First-principles data

r2SCAN+rVV10 with HSE06 band edges predicts that Pmmn CuTe(001) on P212121 Rb2S5(001) (remark: this method failed a lab check: a barrier's change between two metals on one substrate) has a Schottky barrier Φ_n of 2.16 eV and a Schottky barrier Φ_p of 0.598 eV. r2SCAN with hybrid band edges gives amorphous Al₀.₈Ga₀.₂O₁.₅ on a 4H-SiC substrate (remark: a learned potential made the glass; this method failed a lab check: barrier for electrons) an electron barrier from 4H-SiC into Al₀.₈Ga₀.₂O₁.₅ of 0.493 eV.